Calculated properties

1. Hf2CN (I4_1/amd), spin-orbit: if heavy: the Boltzmann equation for a metal (on r2SCAN's electron-phonon coupling, with PBEsol's spin-orbit correction) phonon contribution to the electrical resistivity at 300 K 12.01 uOhm cm, minimum over directions of the phonon-limited resistivity ρ at 300 K (r2SCAN, with SOC correction if any) 10.53 uOhm cm, maximum-to-minimum directional resistivity ratio from r2SCAN with any spin-orbit coupling correction 1.59, r2SCAN electron mean free path at 300 K, including any spin-orbit correction 10.4 nm, Drude momentum relaxation time of electrons at 300 K in r2SCAN, with any spin-orbit coupling correction included 10.4 fs, r2SCAN square-wire resistivity ρ (w = 8 nm, T = 300 K, any SOC correction included) 18.9 uOhm cm